Calculations on Ca3Zn3Bi2SbH3 (space group R3, no. 146) with HSE06 hybrid DFT (remark: doubtful: it includes the strain energy of another functional's geometry) yield an energy of mixing from CaZnSbH and CaZnBiH in the P3m1 structure of 0.618 meV/atom.
Calculations on chalcopyrite CuGaTe2 (-3% uniaxial strain along [110]) with MACE-MPA-0+D3(BJ) (machine-learned potential) (remark: without LO-TO splitting) yield a highest zone-center phonon frequency of 211 cm⁻¹.
With SG4, we obtain for Cu3O (space group P6322) a volume of 11.0 Å³ per atom.
With HSE06 hybrid DFT, we obtain for Cs2RbMg3H9 (space group R-3m, no. 166) a formation energy of -0.27 eV per atom.
Calculations on In2ZrF6 (space group C2/m, no. 12) (-1% uniaxial strain along [100]) with PET-MAD-S 1.6 (machine-learned potential) yield an energy relative to the unstrained cell of 0.234 meV/atom and a uniaxial stress, positive in tension of -0.369 GPa.
Calculations on HgSn4Se5 (space group I4/m, no. 87) with DFT-LDA (remark: doubtful: it includes the strain energy of another functional's geometry) yield a formation energy of -0.36 eV per atom.
With DFT (PBEsol), we obtain for BeCd2SeTe2 (space group P3m1, no. 156) a formation energy of -0.30 eV per atom.
Calculations on PdIn2 (space group I4/mcm) (-1.6% biaxial strain in the (100) plane) with DFT (PBEsol) yield a density of states within about 0.2 eV of the Fermi level of 0.380 states/eV per atom, an energy relative to the unstrained cell of 4.145 meV/atom and a mean in-plane stress, positive in tension of -1.879 GPa.
Calculations on ordered AlP0.5As0.25Sb0.25 (space group Amm2, no. 38) with r2SCAN meta-GGA yield a formation energy of -0.54 eV per atom.
With PET-OMat-S (machine-learned potential), we obtain for BaSrAsI (space group R3m) an elastic constant C44 of 13.28 GPa, a Poisson's ratio (Hill average) of 0.251, a longitudinal speed of sound in a polycrystal of 3.081 km/s, a transverse speed of sound in a polycrystal of 1.777 km/s and an elastic Debye temperature of 172.0 K.
Calculations on WVSiGe (space group Pmm2, no. 25) with DFT (PBEsol) yield a density of states within about 0.2 eV of the Fermi level of 0.672 states/eV per atom, a shear modulus (Hill average) of 60.09 GPa, a Young's modulus (Hill average) of 163.5 GPa, a Poisson's ratio (Hill average) of 0.360, a longitudinal speed of sound in a polycrystal of 5.314 km/s and a transverse speed of sound in a polycrystal of 2.484 km/s.
Calculations on BaAlZn2Ga2 (space group P-3m1, no. 164) with r2SCAN+SOC yield a volume of 21.4 Å³ per atom.
Calculations on InAl2N3 (space group I-4m2, no. 119) (at 20 GPa) with DFT (PBEsol) yield a volume of 10.9 Å³ per atom.
Calculations on Rb2Ca2SbBi (space group P4mm, no. 99) (-1.5% uniaxial strain along [100]) with r2SCAN+D4 yield a lowest optical phonon at the zone centre (negative if imaginary) of 46.86 cm⁻¹, a mean electronic relative permittivity of 5.719 and a long-wavelength refractive index (mean over directions) of 2.391.
With rVV10, we obtain for BaBi2O4 (space group C2/m, no. 12) (at 1.5 GPa) a lowest optical phonon at the zone centre (negative if imaginary) of 44.14 cm⁻¹.
With r2SCAN meta-GGA, we obtain for CaZn2In (space group P4/mmm) (on the lattice of CaAu2In) a mean distance to the nearest neighbour of 3.048 Å and a mean distance from the Zn site to its 12 nearest neighbours of 3.152 Å.